Simulation summary

According to PBEsol on rescaled r2SCAN geometries, an unsupported 1.13-nm-thick nanosheet with (101) faces, made of tetragonal titanium trialuminide (I4/mmm, no. 139) (D0_22, 13-layer slab, both surfaces Al-terminated, cleavage plane 0.87 Å above the next Al plane, T = 300 K, transport along [1-1-1]) (remark: not checked against measurements) has a ballistic conductance normalised to width of 5.35 G₀/nm, a G_ballistic/A of 0.366 ×10¹⁵ S/m², a ballistic G/A as a fraction of the bulk value of 0.712 and a conductivity normalised by its bulk value at the same constant τ of 0.535. According to RPBE on rescaled r2SCAN geometries, an unsupported 0.57-nm-thick nanosheet with (001) faces, made of tetragonal tantalum phosphide (I41md, no. 109) (asymmetric slab of 4 atomic layers, ordered H adlayer (9 atoms/nm²) on the Ta-terminated top surface, 300 K, transport along the lower-conductivity in-plane <100> direction) (remark: not checked against measurements; the relaxation wasn't fully converged; functionals differ widely on its moments; another spin state competes) has a ballistic conductance per unit width at E − E_F = -0.2 eV of 3.33 G₀/nm, a ballistic conductance per unit width at E − E_F = -0.1 eV of 2.75 G₀/nm, a ballistic conductance per unit width at E − E_F = +0.1 eV of 3.26 G₀/nm and a ballistic conductance per unit width at E − E_F = +0.2 eV of 2.03 G₀/nm. According to PBEsol on rescaled r2SCAN geometries, an unsupported 1.4-nm-thick nanosheet with (11-20) faces, made of trigonal Ni2Al3 (P-3m1, no. 164) (7-layer slab at 300 K, current in the [0001] direction) (remark: not checked against measurements) has a ballistic conductance normalised to width of 10.4 G₀/nm, a G_ballistic/A of 0.575 ×10¹⁵ S/m², a ballistic G/A as a fraction of the bulk value of 1.24 and a conductivity normalised by its bulk value at the same constant τ of 0.968. According to RPBE on rescaled r2SCAN geometries, a free-standing 2.9 nm thick (110) film of Mo (Im-3m) (13 atomic layers, with 7.1 F atoms/nm² adsorbed in an ordered layer on the top face, 300 K, current along [1-1-1]) (remark: not checked against measurements) has a ballistic conductance per unit width at E − E_F = -0.2 eV of 38.5 G₀/nm, a ballistic conductance per unit width at E − E_F = -0.1 eV of 39.2 G₀/nm, a ballistic conductance per unit width at E − E_F = +0.1 eV of 40.7 G₀/nm and a ballistic conductance per unit width at E − E_F = +0.2 eV of 43.4 G₀/nm. According to r2SCAN meta-GGA, a free-standing 2.95 nm thick (001) film of NbAs (I41md) (20 atomic layers, unlike faces with the top one Nb-terminated, 300 K, current along the more conductive in-plane <100> axis) (remark: not checked against measurements; magnetic here, unlike the bulk, perhaps spuriously) has a ballistic conductance per unit width at E − E_F = -0.2 eV of 9.92 G₀/nm, a ballistic conductance per unit width at E − E_F = -0.1 eV of 8.40 G₀/nm, a ballistic conductance per unit width at E − E_F = +0.1 eV of 5.87 G₀/nm and a ballistic conductance per unit width at E − E_F = +0.2 eV of 5.86 G₀/nm. According to r2SCAN meta-GGA, an unsupported 3.04-nm-thick nanosheet with (111) faces, made of cubic zirconium nitride (Fm-3m, no. 225) (conduction along [10-1] at 300 K, 23 layers of atoms, each face ending in zirconium) (remark: not checked against measurements; magnetic here, unlike the bulk, perhaps spuriously; functionals differ widely on its moments) has a ballistic conductance per unit width at E − E_F = -0.2 eV of 20.5 G₀/nm, a ballistic conductance per unit width at E − E_F = -0.1 eV of 22.5 G₀/nm, a ballistic conductance per unit width at E − E_F = +0.1 eV of 24.5 G₀/nm and a ballistic conductance per unit width at E − E_F = +0.2 eV of 26.2 G₀/nm. At the PBEsol on rescaled r2SCAN geometries level, an unsupported 1.43-nm-thick nanosheet with (112) faces, made of tetragonal diplatinum silicide (I4/mmm, no. 139) (7-layer slab at 300 K, current in the [11-1] direction) (remark: not checked against measurements) shows a ballistic conductance normalised to width of 11.0 G₀/nm, a G_ballistic/A of 0.598 ×10¹⁵ S/m², a ballistic G/A as a fraction of the bulk value of 0.736 and a conductivity normalised by its bulk value at the same constant τ of 0.562. At the RPBE on rescaled r2SCAN geometries level, a free-standing 0.63 nm thick (11-20) film of Pd2Al3 (P-3m1) (3 atomic layers, 300 K, current along [0001]) (remark: not checked against measurements) shows a ballistic conductance per unit width at E − E_F = -0.2 eV of 5.94 G₀/nm, a ballistic conductance per unit width at E − E_F = -0.1 eV of 6.15 G₀/nm, a ballistic conductance per unit width at E − E_F = +0.1 eV of 5.44 G₀/nm and a ballistic conductance per unit width at E − E_F = +0.2 eV of 4.57 G₀/nm.